compound, symmetry, system, theory, ionization potential [eV]
Ca2Pb, Pnma, "(100) surface, 11.0 Å film", DFT-HSE06, 2.91